{"compound": "gaseous Zn(acac)2(thf)", "system": "acac: acetylacetonato, thf: tetrahydrofuran", "method": "PBE0-D3(BJ)", "shortest center-to-ligand Zn-O distance [Å]": 1.939, "r_max(Zn–O), central atom to ligand [Å]": 2.353, "IAO charge on the central Zn [e]": 1.53, "q_Bader(Zn), central atom [e]": 1.42}
{"compound": "gaseous Zn(O2CH)2⁺", "system": "doublet, rearranged, cation of: bis(formato)zinc", "method": "ωB97X-D3(BJ)", "Zn-O distance (min.) [Å]": 1.914}
{"compound": "gaseous Zn(OAc)2⁻", "system": "doublet, anion of: bis(acetato)zinc", "method": "ωB97X-D3(BJ)", "minimum Zn–O distance between central atom and ligand [Å]": 2.058, "longest Zn(center)–O(ligand) distance [Å]": 2.513, "θ_min(O–Zn–O) [deg]": 57, "largest angle subtended at Zn by two O atoms [deg]": 137}
{"compound": "gaseous Zn(OAc)2⁺", "system": "doublet, rearranged, cation of: bis(acetato)zinc", "method": "ωB97X-D3(BJ)", "Zn-O distance (min.) [Å]": 1.904}
{"compound": "gaseous Zn(OH)(dmap)⁻", "system": "doublet, anion of: (1-dimethylamino-2-propoxo)(hydroxo)zinc", "method": "ωB97X-D3(BJ)", "remark": "the ion is at best metastable", "minimum Zn–O distance between central atom and ligand [Å]": 1.938, "longest Zn(center)–O(ligand) distance [Å]": 1.962, "distance between the zinc and nitrogen atoms [Å]": 2.329, "minimum bond angle θ(N–Zn–O) [deg]": 80, "widest angle at zinc between Zn–N and Zn–O bonds [deg]": 92, "O–Zn–O angle [deg]": 117}